[r2SCAN+rVV10] (101)-oriented alpha-cristobalite SiO2 with 4.9 Q3 Si-OH surface sites per nm², band of the bend of OH bonded to B (mixed with the symmetric B-O stretch of OH bonded to B; the 3rd highest in wavenumber of 3 such; one mode per cell) at the reacting site before the step B-O-H* + Hf(NMe2)4 → B-O-Hf(NMe2)3* + HNMe2 (earlier: BCl3 binds at O-H and loses Cl as HCl, then H2O replaces the grafted group's Cl with OH, releasing HCl (twice)), 1.6 nm² per periodic cell: fraction of the band's vibrational character from the assigned motion = 37 %
[r2SCAN+rVV10] (0001) surface of β-Si3N4 bearing 6.0 NH2 and 6.0 NH per square nanometer, band of the twist of NH2 bonded to Hf and Si (mixed with the wag of NH2 bonded to Hf and Si; the higher in wavenumber of 2 such; one mode per cell) at the reacting site after the step N-HfCl(NH2)2* + NH3 → N-Hf(NH2)3* + HCl (earlier: HfCl4 binds at N-H and loses Cl as HCl, then NH3 replaces the grafted group's Cl with NH2, releasing HCl (twice)), 1.5 nm² per periodic cell (remark: the product may have lower forms): fraction of the band's vibrational character from the assigned motion = 48 %
[r2SCAN+rVV10] bare Al(111), band of the twist of CH2 bonded to C and Ru (mixed with the rock of CH2 bonded to C and Ru; the higher in wavenumber of 2 such; one mode per cell) at the reacting site after the step Ru(dmbd)(CO)3 → Ru(dmbd)(CO)2* + CO* (dmbd = 2,3-dimethylbutadiene), 1.1 nm² cell (remark: the product may have lower forms): fraction of the band's vibrational character from the assigned motion = 62 %
[r2SCAN+rVV10] clean Ru(0001), band of the skeletal bend at N bonded to two C and two Ru (mixed with the rock of CH3 bonded to N; skeletal bend at N bonded to two C, Ru and Ti; the higher in wavenumber of 2 such; 2 modes per cell) at the reacting site after the step Ti(NMe2)4 → Ti(NMe2)3* + NMe2*, 1.0 nm² per periodic cell (remark: the product may have lower forms): fraction of the band's vibrational character from the assigned motion = 24 %
[r2SCAN+rVV10] clean Cu(111), band of the bend of CH bonded to two C and Ru (mixed with the skeletal bend at CH bonded to two C and Cu; bend of CH bonded to two C and Cu; the 6th highest in wavenumber of 6 such; 6 modes per cell) at the reacting site after the step RuCp2 → Ru(C5H5)* + C5H5*, 0.9 nm² per periodic cell (remark: the product may have lower forms): fraction of the band's vibrational character from the assigned motion = 67 %
[r2SCAN+rVV10] AlN(10-10), with one NH2 on each top Al and one H on each top N, band of the wag of NH2 bonded to Hf (mixed with the rock of NH2 bonded to Hf; one mode per cell) at the reacting site before the step N-H* + N-Hf(NH2)3* → (N)2Hf(NH2)2* + NH3 (earlier: HfCl4 binds at N-H and loses Cl as HCl, then NH3 replaces the grafted group's Cl with NH2, releasing HCl (three times)), 0.9 nm² cell (remark: less sure, as it couples to atoms that were held): fraction of the band's vibrational character from the assigned motion = 50 %
[r2SCAN+rVV10] m-HfO2(-111) surface without adsorbates, band of the rock of CH3 bonded to N (the higher in wavenumber of 2 such; one mode per cell) at the reacting site after the step SiMe3(NMe2) → SiMe3* + NMe2*, 1.3 nm² per periodic cell (remark: the product may have lower forms): fraction of the band's vibrational character from the assigned motion = 76 %
[r2SCAN+rVV10] hydroxylated α-Al2O3(0001) surface with 15.3 bridging OH groups per nm², band of the Hf-O stretch of O bonded to C and Hf (one mode per cell) at the reacting site after the step O-H* + Hf(MeCp)2Me(OMe) → O-Hf(MeCp)2(OMe)* + CH4, 1.4 nm² per periodic cell (remark: the product may have lower forms; less sure, as it couples to atoms that were held): fraction of the band's vibrational character from the assigned motion = 58 %